First-principles data

DFT-HSE06 predicts that a carbon–oxygen defect pair ($\mathrm{C_{i}}$–$\mathrm{O_{i}}$) in 4H-silicon carbide (4H polytype, charge -1, spin 1/2, about Cs symmetry, nucleus: C with 4 Si at 1.84 to 1.91 Å, 2.74 Å from the atom with the most spin, mean of 2 alike) has a carbon-13 contact hyperfine coupling of 30.4 MHz, an anisotropic ¹³C HFC A$_{aniso}$ (A∥ = A$_{iso}$ + 2A_aniso) of 2.69 MHz, a spin-up minus spin-down electron count in the atom's Voronoi cell of 0.029 electrons, a site-projected net spin of s character (PAW sphere) of 0.004 electrons and a spin-up minus spin-down p occupation in the atom's PAW sphere of 0.013 electrons.